rhombohedral TCP (Ca3(PO4)2) (R-3m) by an optimally tuned hybrid (PBE-based) -> calculated excess of the least direct gap over the band gap, by the optimally tuned hybrid 0.00 eV, tuned share of exact exchange at short range 34.1 %, spread of the Wannier function that it's tuned on 2.07 Å²